DFT results

* inward diffusion of C at the Al/Co-terminated CoAl(110) surface, 1.5 C atoms/nm², from its most stable site on the surface to that up to 2.15 Å deep: BEEF-vdW on rescaled rev-vdW-DF2 geometries (remark: not checked against measurements) overall barrier (without zero-point energy) 1.29 eV
* Ge(100)-(2×1), with one H on each dimer atom, reaction Ge-H* + SiMe3(NMe2) → Ge-SiMe3* + HNMe2 (SiMe3(NMe2) = (dimethylamino)trimethylsilane), 1.28 nm² cell, gas at 10 Pa: transition-state theory on ωB97M-V//r²SCAN+rVV10 (remark: r2SCAN+rVV10 missed its lab check on sticking probabilities) log10 of the net rate per site in s⁻¹, ignoring competing reactions (150 °C) -9.6, log10 of the net rate per site in s⁻¹, ignoring competing reactions (250 °C) -8.1, log10 of the net rate per site in s⁻¹, ignoring competing reactions (350 °C) -7.1, log10 of the net rate per site in s⁻¹, ignoring competing reactions (450 °C) -6.3
* HfO2 in the amorphous state, reaction Hf-O + NH3 → Hf-NH2 + H-O of one molecule with one Hf-O bond, single typical site: bond length 2.04 Å, Hf under attack with 6 O neighbors, departing O with 3 Hf neighbors and angles to the bond of 103° and 140°: transition-state theory on r²SCAN+rVV10 (remark: not checked against measurements; a learned potential made the glass; other bonds change too; the search is unsure in glasses with a metal; includes the molecule's move from another atom, where it may react more easily; the attacked bond doesn't fully break; no tunnelling or back reaction) log10 of the rate constant in s⁻¹ (once the molecule is beside the bond, 400 °C) -4.7, log10 of the rate constant in s⁻¹ (once the molecule is beside the bond, 900 °C) 2.9
* amorphous In-Zn mixed oxide with a molar In-to-Zn ratio of 1:1, O atom (bonded to 2 In and 1 Zn; to 3 In without the defect; 1.48 Å from the defect) at interstitial H (charge -1; as a hydroxyl; nearest metals Zn at 2.5 Å, In at 2.6 Å, In at 2.7 Å, Zn at 2.8 Å and In at 2.8 Å): LAK on r²SCAN geometries (remark: such values missed their lab check; a learned potential made the glass; it may ionize in a larger cell; metals trap two of the electrons, and in HSE06 such forms are almost never as stable as charge +1; includes a lasting rearrangement of the glass) quadrupole coupling C_Q of ¹⁷O 3.48 MHz
* aqueous cleavage of the Si-Si bond of SiH-Si at a corner of a ten-atom cage cut from silicon and capped with H, as on a (111) face (a cluster model of silicon) by F⁻, 3 added explicit waters, c(etchant) = 1 mol/L, along the associative path: PBE0-D3(BJ)/SMD//B3LYP-D4 (remark: this method missed its lab check) Gibbs energy of the reactant complex relative to the separated reactants (25 °C) 32.2 kJ/mol, Gibbs energy of the first transition state relative to the separated reactants (Si-F forms, 25 °C) 77.7 kJ/mol, Gibbs energy of the first intermediate relative to the separated reactants (adduct, 25 °C) 62.7 kJ/mol, Gibbs energy of the second intermediate relative to the separated reactants (with the bond broken and a new group on the center, 25 °C) 95.8 kJ/mol, Gibbs energy of the third intermediate relative to the separated reactants (with the bond broken and a new group on the center, 25 °C) 115.5 kJ/mol, Gibbs energy of the fourth transition state relative to the separated reactants (H transfer, 25 °C) 116.5 kJ/mol
* Ga2O3 in the amorphous state, O atom (neighbours Ga at 1.85 Å (which has 4 O), Ga at 1.89 Å (5 O), Ga at 2.04 Å (5 O); 2.37 Å from the defect) at an O vacancy (charge +2; the missing O was bonded to 3 Ga; nearest metals Ga at 2.1 Å, Ga at 2.1 Å, Ga at 2.3 Å, Ga at 2.7 Å and Ga at 3.1 Å): DFT (r2SCAN) (remark: such values missed their lab check; a learned potential made the glass) quadrupole coupling C_Q of ¹⁷O 6.65 MHz, field-gradient asymmetry η 0.40
* LiNbO3-type TaLiO3, aluminum in an interstitial position (Al_{i}): r²SCAN with HSE06 band edges (remark: a lower state may be missing; the guest may have taken a host atom's site) zero phonon line (hole capture at charge +2) 4.89 eV, relaxation energy (hole capture at charge +2) 0.81 eV, mean phonon energy (hole capture at charge +2) 88 meV, lower bound on the Huang Rhys factor (hole capture at charge +2) 9.2, classical barrier to nonradiative capture (hole capture at charge +2) 5.18 eV, emission width at 300 K (hole capture at charge +2) 0.65 eV
* bare Mo(110), reaction Mo(CO)6 → Mo(CO)5* + CO*, 1.12 nm² cell: optB88-vdW//r²SCAN+rVV10 (remark: not checked against measurements) reaction energy (from the separated reactants to the adsorbed products, with the surface annealed) -5.03 eV